{"compound": "Co2NiSi6", "space_group": "Cmcm", "method": "MACE-MPA-0 (machine-learned potential)", "energy relative to the I4/mmm order [meV/atom]": -6.727}
{"compound": "wurtzite aluminum phosphide", "expt.": "AlP (F-43m): electronic permittivity = 7.5 (300 K)", "method": "DFT (PBEsol)", "lowest optical phonon at the zone centre (negative if imaginary) [cm⁻¹]": 98.94, "mean electronic relative permittivity": 8.390}